## a Si dangling bond (backed by two Si and one O) with added O near the interface of SiO2 on Si0.75Ge0.25(001) strained to Si, 0.8 Å into the Si0.75Ge0.25 from interface 2
r2SCAN meta-GGA results
remark: one site in one model; the site was built around H, so may be tight; a lower structure may be missing; the passivant also bonds to other atoms; not checked against measurements
passivation energy referenced to molecular O<sub>2</sub> (negative = exothermic, E<sub>F</sub> at mid-gap of Si<sub>0.75</sub>Ge<sub>0.25</sub>): -3.66 eV
passivation reaction energy (negative if exothermic) from H2O, releasing H2 (Fermi level at mid-gap of Si0.75Ge0.25): -1.18 eV

## nitrogen vacancy with an added oxygen atom near the interface of SiO<sub>2</sub> deposited on the polar faces of GaN, 5.9 Å deep in GaN, interface 2, N-face (000-1) GaN/SiO<sub>2</sub>
HISS results
remark: one site in one model; not checked against measurements
passivation energy referenced to molecular O<sub>2</sub> (negative = exothermic, E<sub>F</sub> at mid-gap of GaN): -5.61 eV
passivation reaction energy (negative if exothermic) from H2O, releasing H2 (Fermi level at mid-gap of GaN): -2.85 eV

## an As vacancy with added O near the interface of Al2O3 on Ga-terminated GaAs(001), 1.7 Å into the GaAs from interface 1, the upper cation-terminated (001) face of GaAs against Al2O3
HISS results
remark: one site in one model; the defect moves or rebonds away from this site; includes a wider rearrangement of the stack; a lower state of another sort isn't counted; not checked against measurements
passivation energy referenced to molecular O<sub>2</sub> (negative = exothermic, E<sub>F</sub> at mid-gap of GaAs): -3.38 eV
passivation reaction energy (negative if exothermic) from H2O, releasing H2 (Fermi level at mid-gap of GaAs): -0.62 eV